Calculated properties

ordered MgIn0.5Al1.5O4 (C2/m, #12) was studied in r2SCAN, where its lattice constant a equals 10.09 Å, its lattice constant b equals 5.774 Å and its lattice constant c equals 5.926 Å.
Within HSE06, PdRhAs(100) (P4/nmm, #129) (t_film = 9.6 Å) is found to have a computed band gap of 0.00 eV.
Within LDA, Ga3In9SbSe11 (Cm, #8) (close dopant pair) (remark: doubtful: it includes the strain energy of another functional's geometry) is found to have an interaction energy of the pair (negative for attraction) of -0.212 eV.
Within r²SCAN+SOC, Si substituting for Ga (site 3 of 4) in Ga4Al3AsSb6 (Cm) (1 in 12) (remark: doubtful: it includes the strain energy of another functional's geometry) is found to have a substitution energy of 1.41 eV.
Neutral Bi_i in BiAgPd6 (P4/mmm, #123) (32 atoms per supercell, pure elements as reference) was studied in HSE06 (remark: doubtful: it includes the strain energy of another functional's geometry), where its formation energy equals 2.88 eV.
Within r2SCAN, Ni5Pd(10-10) (P-62m, #189) (t_film = 3.8 Å) is found to have a work function of 4.32 eV.
Al5Co4Ru(110) (P4/mmm, #123) (t_film = 8.1 Å) was studied in r²SCAN+rVV10, where its density of states within about 0.2 eV of the Fermi level equals 0.699 states/eV per atom.
Within GAM, Cd12Zn4S4AsSe11 (P3m1) (remark: doubtful: the moment doesn't fit the electron count, so bands are partly filled on this k-mesh) is found to have a computed widest gap near the Fermi level of 0.391 eV and a computed gap between filled and empty levels of 0.000 eV.
Within r2SCAN, InLa4Te3(100) (I4/mmm, #139) (t_film = 6.4 Å) is found to have a work function of 3.18 eV.
MoVNbSi (Ama2, #40) was studied in PBEsol, where its volume equals 14.4 Å³ per atom.
Neutral V_S (site 2 of 4) in elemental sulfur (P212121, #19) (32-atom supercell) was studied in PBEsol+D3(BJ), where its computed widest gap near the Fermi level equals 1.632 eV and its computed gap between filled and empty levels equals 1.632 eV. Experiment gives undoped S (native sulfur, Fddd) a band gap of 2.6 eV (approximate).
Within r2SCAN, AlMn5Nb4 (P4/mmm, #123) (remark: doubtful: it includes the strain energy of another functional's geometry) is found to have a formation energy of 0.01 eV per atom.